First-principles data

compound & space group & functional & calculated direct gap E$_{g}$^dir [eV] & calculated energy gap including spin-orbit interaction [eV] \\
\hline
triclinic Ba$_{7}$CuAl$_{17}$Se$_{32}$ & P1 & DFT-HSE06 & 2.82 & 2.76 \\
tetragonal Mg$_{2}$Cd$_{3}$SiO$_{4}$(PO$_{4}$)$_{2}$ & I4$_{1}$/acd & DFT-HSE06 & 4.57 & 4.54 \\